Simulation summary

Formula	Symmetry	System	Functional	Remark	Result
MoOF₃(ads) → MoOF₂(ads) + F(ads) on the Mo(321) surface	-	-	rev-vdW-DF2	this method puts whole depositions too far uphill	reaction energy at infinite separation of the adsorbed species -0.75 eV
the gas-phase dissociation SbOCl2⁻ → SbCl2 + O⁻	-	-	ωB97M-V//ωB97X-D3(BJ)	not checked against measurements	dissociation energy at 0 K 5.49 eV
the transition state of the gas-phase protolysis SiCl(CH3)3 + HCOOH → Si(CH3)3(OCHO) + HCl	-	singlet path	ωB97X-D3(BJ)	-	r(H–Cl) for the bond being formed 1.85 Å; Mayer bond order between the bond-forming H and Cl atoms 0.27
gaseous InH2Br	-	name: bromodihydridoindium	ωB97M-V//ωB97X-D3(BJ)	-	energy change on structural relaxation of the cation after vertical ionization -0.39 eV; E(anion//anion) − E(anion//neutral) -0.63 eV
SiI₃OH adsorbed on the Si-terminated (101̄1) surface of hexagonal MoSi₂	-	-	detailed balance with unit sticking on r2SCAN+rVV10//rev-vdW-DF2	the same calculation in rev-vdW-DF2 missed its lab check on binding energies	log10 of the desorption rate constant in s⁻¹ at 200 °C 9.9; log10 of the desorption rate constant in s⁻¹ at 300 °C 11.3; log10 of the desorption rate constant in s⁻¹ at 400 °C 12.2
amorphous phase of SiO₂	-	reaction Si-O + H2S → Si-SH + H-O of one molecule with one Si-O bond, at one 1.63 Å bond picked for a low transition state, with the attacked Si bonded to 4 O, and the leaving O to 2 Si at an angle of 117° to the bond	PBE0-D3(BJ) on r2SCAN+rVV10 geometries	a learned potential made the glass	calculated Γ-point band gap of the cell before the molecule is introduced 8.30 eV; calculated Γ-point band gap of the supercell in the pre-reaction complex 6.19 eV; calculated band gap Eg at Γ for the transition structure 7.03 eV; calculated band gap Eg of the simulation cell (Γ point, product) 6.25 eV
gaseous SiF(NH2)3	-	name: triaminofluorosilane	ωB97M-V//ωB97X-D3(BJ)	-	energy change on structural relaxation of the cation after vertical ionization -0.53 eV
uncovered (111) face of aluminum	-	Cl atom (in Cl3Hf; bonded to Hf; one of 3 alike) of the adsorbed product of the step HfCl4 → HfCl3* + Cl*, coverage 0.91 per nm²	r2SCAN ΔSCF on r2SCAN+rVV10 geometries	not checked against measurements; the product may have lower forms	Cl 2p3/2 binding energy shift relative to Cl bonded to Hf in gas-phase HfCl₄ (work function of the adsorbate-free surface added) -3.30 eV; Cl 2p3/2 CLS in the initial-state approximation, relative to Cl bonded to Hf in gas-phase HfCl₄, after addition of the adsorbate-free slab's work function -1.08 eV; final-state term of ΔBE(Cl 2p3/2) vs. Cl bonded to Hf in gas-phase HfCl₄, after adding the work function Φ of the adsorbate-free surface -2.22 eV
low-density a-InGaZnO₄ (ρ = 5.24 g/cm³)	-	O atom (bonded to 2 In and 2 Zn; 3.03 Å from the defect) at interstitial H (charge +1; as a hydroxyl; nearest metals Zn at 2.4 Å, Zn at 2.4 Å, In at 2.7 Å, In at 2.7 Å and In at 2.7 Å)	HSE06 on r2SCAN geometries	such values missed their lab check; a learned potential made the glass	C_Q (e²qQ/h) of ¹⁷O 1.62 MHz
YAG (yttrium aluminum garnet)	-	Sn_{Y} defect	r2SCAN with HSE06 band edges	this method missed its lab check on levels	E_ZPL (hole capture, initial charge -1) 3.91 eV; relaxation energy E_rel (hole capture, initial charge -1) 1.13 eV; mean phonon energy of the q → q + 1 hole-capture transition with q = -1 60 meV; lower bound on the electron–phonon coupling strength (Huang–Rhys S) for hole capture at defect charge -1 18.9; classical barrier for nonradiative hole capture in charge state -1 1.72 eV; emission FWHM at 300 K for hole capture in charge state -1 0.68 eV
AlN(0001):H	-	reaction AlCl3(g) + H* → AlCl2* + HCl(g) (exchange with a surface group; the molecule's Cl atom bonds to the surface group's H atom, and the rest of the molecule stays on the surface) at a surface Al atom, H on three top atoms in four, 1.00 nm² cell	HSE06-D3(BJ)//r2SCAN+rVV10	not checked against measurements; a higher saddle may lie on the way; a lower path may exist; the barrier may be largely the molecule's release from another site	activation energy from the adsorbed state 2.84 eV; TS energy vs. separated reactants -0.49 eV; Eb,rev referenced to the adsorbed products 0.62 eV
alpha-aluminium oxide	No. 167	(Hᵢ + C_{O}) complex, charge +3, C1 symmetry, local vibrational mode: the highest of 4, mainly a stretch of C-H	RPBE at r2SCAN's lattice	-	harmonic vibrational wavenumber 3223 cm^-1
the reaction CH3CH(CH3)OH* → CH3CH(CH3)O* + H* on Cu(111)	-	-	optB88-vdW//rev-vdW-DF2	the same calculation in rev-vdW-DF2 missed its lab check	reaction barrier measured from the adsorbed reactant 1.13 eV; transition-state energy referenced to the vapour-phase reactant 0.51 eV
gaseous MoCl5(NHtBu)	-	name: (tert-butylamido)pentachloromolybdenum	B2GP-PLYP-D3(BJ)//ωB97X-D3(BJ)	not checked against measurements; the neutral has a lower form	first vertical ionization energy 9.91 eV; electron affinity (adiabatic, anion in loosely held pieces) 4.74 eV
single Pd atom on freestanding monolayer h-BN with a tetravacancy (one N and its three nearest neighbours missing)	-	-	RPBE on r2SCAN+rVV10 geometries	the same calculation in r2SCAN+rVV10 missed its lab check	E_sheet + E_free atom − E_sheet+atom at the most stable site 3.76 eV; ΔE at the most stable site, relative to an adatom on the defect-free sheet -3.28 eV
2×1-reconstructed Si(001) with rebonded SB steps, otherwise H-terminated	-	reaction Si3H8(g) → Si2H5* + SiH3* (dissociative adsorption) at the two atoms of the upper terrace's last dimer (bare Si and bare Si), 4.73 nm² cell	RPBE//r2SCAN+rVV10	not checked against measurements	E_ads before reaction (negative = bound) 0.34 eV; reaction energy with the separated reactants as the zero of energy, to the product -1.73 eV